* bare CoSi2(111), ending in a Si-Co-Si trilayer, surface Si atom (bonded to 3 Co and 3 Si, and to N of the adsorbate; 0.1 Å below the adsorbate-free surface's top heavy atom) beside intact adsorbed N2H4, coverage 0.91 per nm²: r2SCAN+rVV10 shortest bond length Si-Co 2.27 Å, longest bond length Si-Co 2.28 Å, shortest bond length Si-Si 2.55 Å, longest bond length Si-Si 2.57 Å, bond length Si-N (to the adsorbate) 1.93 Å